DFT results

Compound	Space group	System	Functional	Remark	Result
reidite (ZrSiO4)	I4_1/a, No. 88	Ru substitutional on Zr (RuZr), 1 in 4	DFT (r2SCAN)	-	length of lattice vector a 4.719 Å; c 10.58 Å; average nearest-neighbor distance at the 8-coordinate dopant site 2.225 Å; relative variation of the volume per atom -0.442 %
ScGa2F9	P-3m1, No. 164	-	hybrid DFT (HSE06)	doubtful: it includes the strain energy of another functional's geometry	heat of formation -3.25 eV atom⁻¹